Formula  Symmetry  Case  Functional  Surface energy σ [J/m^2]
wolframite InO4Ta (001)  -  10.3 Å thick  r²SCAN  1.53
Ru2SiZn (110)  P4/mmm, no. 123  8.2 Å thick  GGA-PBEsol  2.22